DFT results

SrSnO₃ in No. 12 | BLYP (remark: doubtful: it includes the strain energy of another functional's geometry) | formation energy per atom -2.11 eV atom⁻¹
Na₅AuO₂Te in No. 123 | r²SCAN+D3(BJ) (remark: doubtful: it includes the strain energy of another functional's geometry) | formation energy per atom -1.23 eV atom⁻¹
In₅GaAsPSb₄ in No. 8, +1% uniaxial strain along [100], other dimensions held | GGA-PBEsol | E_strain 0.697 meV/atom | uniaxial normal stress (compression negative) 0.721 GPa
YHfN in No. 187 | SevenNet-l3i5 (machine-learned potential) (remark: without LO-TO splitting) | maximum zone-center phonon frequency (no LO-TO splitting) 300 1/cm
MnTe in No. 216 | TM (remark: not the ground state) | mean density of states in a window of roughly ±0.2 eV centred on EF 0.350 states/eV per atom | Fermi velocity averaged over the Fermi surface 1.706 10⁵ m/s | spin polarization near the Fermi level -67.36 % | largest on-site spin moment 4.365 μB [experiment: MnTe (NiAs type, P63/mmc): ordered moment 5 μB (for Mn)]
RuN₂ in No. 58, at 3 GPa | HSE (remark: without LO-TO splitting) | maximum zone-center phonon frequency (no LO-TO splitting) 1074 1/cm
MnTiF₆ in No. 148 | HSE | calculated Eg 3.99 eV
Na₂Fe₂OSe₂ in No. 139 | EV93 | net magnetization 1.14 μB/atom
Ca₃AlO₄F in No. 140 | HSE | calculated Eg 6.44 eV
Zn₈S₆TeSe in No. 6 | GGA-PBEsol | static dielectric constant ε0 9.5
Ba₃Ti₂O₇ in No. 42, at 5 GPa | rVV10 | calculated minimum direct energy gap 2.010 eV
Li3TbBi2 in P-3m1 | r²SCAN | mean density of states in a window of roughly ±0.2 eV centred on EF 0.745 states/eV per atom | spin polarization near the Fermi level -95.08 % | largest on-site spin moment 5.943 μB
Sc₂Ge in No. 164 | HSE06+D3(BJ) | lowest zone-center optical phonon frequency (negative if imaginary) 184.3 1/cm
MgBeZn₂S₄ in No. 156 | TM (remark: doubtful: the cell isn't fully relaxed) | formation energy per atom -0.97 eV atom⁻¹
MoRh2Zn in Pmmm | HSE (remark: without LO-TO splitting) | maximum zone-center phonon frequency (no LO-TO splitting) 255 1/cm
Nb₃Sc₂Zn in No. 123 | LDA (VWN) | calculated Eg 0.00 eV
Ta9Sn2Pb in C2/m, -3.6% biaxial strain in the (100) plane | GGA-PBEsol | lowest zone-center optical phonon frequency (negative if imaginary) 45.70 1/cm
LiNiH₃ in No. 221 | HSE | Hill-averaged Poisson ratio 0.231 | longitudinal sound speed in the polycrystalline material 7.313 km s⁻¹ | isotropic aggregate VS 4.325 km s⁻¹ | Debye temperature from elastic constants 759.4 K
ordered Cd₀.₃₇₅Zn₀.₆₂₅S in No. 156, on the lattice of Mg3Zn5S8 | r²SCAN+D3(BJ)+SOC | calculated Eg 1.95 eV
MgNi2Al in P4/mmm | HSE | Debye temperature from elastic constants 451.8 K
Ba₂Sr₂InGa₃Al₄ in No. 107, +4.5% shear strain between [110] and [001] | MACE-MPA-0 (machine-learned potential) | E_strain 3.562 meV/atom | τ_shear 0.893 GPa
Ag₃VS₃Se in No. 160 | LDA+U | electron band mass 2.23 mₑ
Mg5Pd in P-62m | optB88-vdW | mean atomic volume 19.6 Å^3/atom
LaAg₂Al₂ in No. 139 | r²SCAN | mean density of states in a window of roughly ±0.2 eV centred on EF 0.557 states/eV per atom
Mg2Ga2S2Se3 in P-3m1 | r²SCAN+D3(BJ) | mean atomic volume 21.9 Å^3/atom
Pb₄CdSTe₄ in No. 166, +3% uniaxial strain along [1-100], other dimensions held | r²SCAN | calculated minimum direct energy gap 1.000 eV
TlGaCl₂F₄ in No. 12 | BLYP | electron band mass 0.72 mₑ
ordered Sn₀.₈₇₅Si₀.₁₂₅ in No. 160, +1.5% biaxial strain in the (11-20) plane | GFN1-xTB (tight binding) | mean atomic volume 33.0 Å^3/atom
B2 VRu in Pm-3m, +4.5% uniaxial strain along [111], other dimensions held | LAK | mean density of states in a window of roughly ±0.2 eV centred on EF 1.680 states/eV per atom | Fermi velocity averaged over the Fermi surface 2.880 10⁵ m/s | E_strain 29.27 meV/atom | uniaxial normal stress (compression negative) 14.90 GPa
TaCuAg in No. 129 | GGA-PBEsol | lowest zone-center optical phonon frequency (negative if imaginary) 59.14 1/cm | basal-plane ρe-ph at 300 K 13.70 μΩ·cm | e-ph resistivity at 300 K (I ∥ c) 26.74 μΩ·cm | λep 0.414 | electronic MFP λe (T = 300 K) 8.052 nm
LaIn₂Ge₂ in No. 164 | GGA-PBEsol | c-axis resistivity–mean free path product 73.85 10⁻¹⁶ Ω m²
B₅N₃Sb₂ in No. 44 | r²SCAN | formation energy per atom -0.01 eV atom⁻¹